| crystal | symmetry | case | method | remark | result |
|---|---|---|---|---|---|
| Sc2Hf2Zr | R-3m | (10-11) slab, 8.2 Å slab | HSE06 | - | theoretical E_gap 0.00 eV |
| Cs2UBr6 | Fm-3m | (111) slab, 19.1 Å slab | PBEsol | - | mean distance to the closest neighbouring atom 2.986 Å; vertical distance between the film's topmost and bottommost nuclei 15.88 Å; shortest interatomic contact 2.741 Å |
| TlCdInBr6 | - | (11-20)-oriented film, about 10 Å thick, with iodine in place of the outermost bromine | HSE06 | - | electron affinity 3.69 eV |
| 2H AlCu3 martensite | - | - | r2SCAN | - | unit-cell parameter a 4.193 Å; b lattice parameter 5.125 Å; cell parameter along the c axis 4.488 Å; density 7.493 g/cc; mean distance to the closest neighbouring atom 2.558 Å; mean Al–neighbor distance (12 nearest neighbors) 2.575 Å |
| Cr2TaNbC4 | R-3m | (11-20) surface, 6.1 Å film | HISS | - | work function φ 4.25 eV |
| CaSi2 | I41/amd | Sr substituting for Ca, 1 in 18 | LDA | doubtful: it includes the strain energy of another functional's geometry | substitutional energy 0.00 eV |
| In2GaBSb4 | Pmm2 | Cd_In center, 1 out of 8 | r2SCAN | - | substitutional energy 0.42 eV |
| CuAs7PS7Br | P21/c | Cl substituting for Br, 1 in 4 | rVV10 | - | substitutional energy -0.25 eV |
| YMn2Ge2 | I4/mmm | (100) slab, 5.8 Å slab | r2SCAN | doubtful | work function φ 4.13 eV |
| Hf2Co2Zn | - | (010)-oriented film, ≈10-Å-thick layer, indices in the ordered crystal's lattice basis | PBEsol | - | unit-cell parameter a 3.983 Å; b lattice parameter 7.317 Å; mean distance to the closest neighbouring atom 2.385 Å; distance between the outermost atomic planes 9.494 Å |
| Cu2AgNi3O6 | C2/m | - | PBEsol | doubtful: it relaxed to a cell whose proportions differ from the given one's by over 8% | mean atomic volume 10.4 Å³ per atom |
| InAl2NP2 | I-4m2 | (100) slab, 7.5 Å slab | PBEsol | - | theoretical E_gap 0.61 eV |